Calculated properties

Compound	Symmetry	Case	Functional	Remark	Result
tetragonal YAg₃P	P4mm	-	r²SCAN	-	mass density 7.445 g/cm3; mean NN distance 2.676 Å; a 3.944 Å; c lattice constant 6.358 Å; mean radius of the first coordination shell around the silver site 2.707 Å
tetragonal Sr₄PbTe₅	I4/mmm	-	sX-LDA	-	theoretical band gap 1.7 eV
cubic CaMgZnAl	F4̄3m	-	GGA-PBEsol	-	wavenumber of the lowest-lying optical phonon at the Brillouin zone centre (negative if imaginary) 116.5 cm⁻¹
cubic MgNiAgIn	F4̄3m	-	r²SCAN	-	volume per atom 16 Å³ per atom
HfNiCuSi2	I-4m2	-	SevenNet-0 (machine-learned potential)	without LO-TO splitting	highest optical phonon frequency at Γ 534 cm⁻¹
tetragonal MoRu₃Cu₂	P4/mmm	at the lattice parameters of MoPt₃Cu₂	mBEEF	-	theoretical band gap 0.0 eV
trigonal SrPbCu₂As₂	P3̄m1	-	GGA-PBEsol	-	D(E) averaged from about 0.2 eV below to about 0.2 eV above EF 0.232 states/eV per atom; polycrystalline shear modulus in the Voigt-Reuss-Hill approximation 33.16 GPa; Young's modulus (Voigt–Reuss–Hill average) 85.81 GPa; single-crystal elastic constant C11 132.0 GPa; single-crystal elastic constant C12 54.74 GPa; single-crystal elastic constant C13 47.26 GPa
Au2InAlS2Se2	C2	-	M06-2X	-	theoretical band gap 4.9 eV